monoclinic Sr₂Ca₂SiGe₃N₄ (No. 6) was studied in N12 (remark: doubtful: the cell and its end members may not have kept one structure), where its energy relative to the composition-weighted average of SrCaGe₂N₂ and SrCaSi₂N₂ in their P21/m forms equals 8.331 meV per atom.

Within PET-OMat-S (machine-learned potential), SrCaSiGeN2 (Pm) (remark: doubtful: the cell and its end members may not have kept one structure) is found to have an energy relative to the composition-weighted average of SrCaGe₂N₂ and SrCaSi₂N₂ in their P21/m forms of 18.16 meV per atom.